First-principles data

Calculations on Zn2MgO3 in P-3m1, trigonal with r2SCAN+D3(BJ)-ATM yield a formation enthalpy of -2.0 eV/atom.

Calculations on Mg3Y3RhAgCu in P3 with GGA-PBEsol yield a density of states within about 0.4 eV of the Fermi energy of 0.760 states/eV per atom.

With r²SCAN, we obtain for a Rb atom occupying a Ba lattice site (Rb_Ba) in SrBaGe2 in Pmc2_1, orthorhombic (1 of 8 replaced) a substitution energy E_sub of 1.2 eV.

Calculations on the (100) surface of MnAuAg in I4mm (5.0 Å film) with HSE yield a magnetic moment per atom of 1.6 Bohr magnetons per atom.

Calculations on Ni3Mg2As(10-10) surface in P6_3/mmc, hexagonal (4.3 Å slab) with PET-OMat-S (machine-learned potential) yield a γ_surf of 1.5 J/m².

Calculations on Co2PdNi2 in I4/mmm with PET-OMat-S (machine-learned potential) yield a volume per atom of 12 Å³/atom.

Calculations on LiNaO2 in Cmcm, orthorhombic with SevenNet-l3i5 (machine-learned potential) (remark: doubtful: the cell and its end members may not have kept one structure) yield a mixing energy relative to LiO and NaO in the P63/mmc structure of 79.59 meV per atom.

Calculations on a film with its surfaces parallel to the (10-10) planes of Cu2LaMg (t ≈ 8 Å, outermost Cu atoms replaced with Co) with r²SCAN (remark: doubtful) yield a work function φ of 3.0 eV.

With PET-OMAD-S (machine-learned potential), we obtain for Heusler HfPd2Al in Fm-3m a formation enthalpy of -0.8 eV/atom.

Calculations on Fe2RuScC in P4/mmm, tetragonal with r²SCAN yield a near-E_F spin polarization of -49.48 % and a largest local spin magnetic moment μ_spin of 2.192 Bohr magnetons.

With AM05, we obtain for a Pd atom occupying a Ca lattice site (Pd_Ca) in calcium fluoride (CaF2) in Fm-3m, cubic (1 of 8 replaced) a total magnetic moment per cell of 2 Bohr magnetons and a largest local spin magnetic moment μ_spin of 1.369 Bohr magnetons.

Calculations on Sn2Hg2Ag4Se3S5 in P1, triclinic with r²SCAN yield a formation enthalpy of -0.3 eV/atom.

Calculations on Co3Rh2NiAl6 in Immm with HSE yield a formation enthalpy of -0.8 eV/atom.

With AM05, we obtain for neutral Au on the Sc site (Au_Sc) in AlZn2Au4Sc in R-3m, rhombohedral (cell size N_atoms = 32) a density of states within about 0.4 eV of the Fermi energy of 0.345 states/eV per atom.

Calculations on a B atom occupying a Ga lattice site (B_Ga) (next to 3 N) in AlGaNAs in Cm, monoclinic (1 of 9 replaced) with GGA-PBEsol yield a density of states within about 0.4 eV of the Fermi energy of 0.057 states/eV per atom.

With GGA-PBEsol, we obtain for neutral Ga on the Fe site (Ga_Fe) in Ga4Fe4Y3 in I-42m, tetragonal (33-atom host supercell, chemical potentials taken from the elemental phases) a formation enthalpy of -0.2 eV.